Simulation summary

* cubic Y2O3 in Ia-3, vacancy of O next to a vacancy of Y, charge -2, spin 1/2, on the Y site with 6 O at a mean 2.28 Å, about C1 symmetry, nucleus: Y with 5 O at 2.20 to 2.35 Å, with the most spin: hybrid DFT (HSE06) (remark: hardly checked against measurements for such a metal; the orbital term is left out, and may be large; the isotropic part lacks core polarization) isotropic ⁸⁹Y hyperfine coupling a -98.1 MHz, axial ⁸⁹Y hyperfine coupling b (A∥ = a + 2b) -5.34 MHz